Relaxed structures from a DFT study of a free-standing 2.95 nm thick (001) film of NbAs (I41md); 20 atomic layers, unlike faces with the top one Nb-terminated, with 8.3 N atoms/nm² adsorbed in an ordered layer on the top face

They can include metastable forms, forms that only their symmetry keeps from distorting, and reference structures, such as a clean host or a free molecule. Many lattices were held, and may come from another functional.

A film (10 As, 1 N and 10 Nb atoms), relaxed in PBEsol:
21
Lattice="3.4692 0 0 0 3.4692 0 0 0 42.5" pbc="T T F"
As 1.762 0.005 7.742
Nb 0.028 1.74 8.691
As 1.764 1.74 10.648
Nb 0.031 0.005 11.598
As 0.043 1.74 13.549
Nb 1.779 0.006 14.487
As 0.048 0.007 16.443
Nb 1.785 1.741 17.381
As 1.804 0.007 19.337
Nb 0.072 1.742 20.275
As 1.812 1.743 22.231
Nb 0.079 0.008 23.167
As 0.099 1.743 25.121
Nb 1.836 0.009 26.057
As 0.107 0.01 28.011
Nb 1.843 1.745 28.949
As 1.856 0.01 30.902
Nb 0.122 1.745 31.843
As 1.859 1.746 33.755
Nb 0.128 0.012 34.909
N 0.137 1.746 35.869

A film (10 As, 1 N and 10 Nb atoms), relaxed in PBEsol:
21
Lattice="3.4692 0 0 0 3.4692 0 0 0 42.5" pbc="T T F"
As 1.733 0.004 7.758
Nb 3.466 1.739 8.706
As 1.731 1.739 10.663
Nb 3.465 0.004 11.612
As 3.46 1.739 13.563
Nb 1.725 0.004 14.501
As 3.459 0.004 16.456
Nb 1.724 1.739 17.393
As 1.72 0.005 19.348
Nb 3.454 1.739 20.286
As 1.717 1.742 22.241
Nb 3.451 0.007 23.18
As 3.444 1.742 25.137
Nb 1.709 0.008 26.075
As 3.442 0.008 28.029
Nb 1.707 1.743 28.973
As 1.704 0.008 30.918
Nb 3.438 1.743 31.861
As 1.703 1.751 33.781
Nb 3.438 0.017 34.958
N 1.705 0.03 35.928

A film (10 As, 1 N and 10 Nb atoms), relaxed in PBEsol:
21
Lattice="3.4692 0 0 0 3.4692 0 0 0 42.5" pbc="T T F"
As 1.737 0.002 7.715
Nb 0.002 1.737 8.668
As 1.737 1.736 10.625
Nb 0.002 0.001 11.578
As 0 1.735 13.532
Nb 1.735 0 14.475
As 3.468 3.466 16.433
Nb 1.734 1.732 17.374
As 1.732 3.467 19.333
Nb 3.466 1.732 20.275
As 1.731 1.737 22.233
Nb 3.465 0.003 23.174
As 3.462 1.739 25.131
Nb 1.727 0.005 26.071
As 3.461 0.01 28.025
Nb 1.726 1.745 28.968
As 1.725 0.012 30.91
Nb 3.459 1.749 31.855
As 1.724 1.831 33.774
Nb 3.459 0.104 34.941
N 1.726 0.2 35.905

A film (10 As, 1 N and 10 Nb atoms), relaxed in r2SCAN:
21
Lattice="3.4692 0 0 0 3.4692 0 0 0 42.5" pbc="T T F"
As 1.736 0.002 7.442
Nb 0.001 1.737 8.437
As 1.736 1.737 10.418
Nb 0.001 0.002 11.407
As 0.001 1.737 13.382
Nb 1.736 0.002 14.357
As 0.001 0.002 16.335
Nb 1.736 1.737 17.306
As 1.736 0.002 19.285
Nb 0.001 1.737 20.255
As 1.736 1.737 22.233
Nb 0.001 0.002 23.202
As 0.001 1.737 25.18
Nb 1.736 0.002 26.149
As 0.001 0.002 28.126
Nb 1.736 1.737 29.096
As 1.736 0.002 31.071
Nb 0.001 1.737 32.048
As 1.736 1.737 33.97
Nb 0.001 0.002 35.183
N 0.001 1.737 36.149
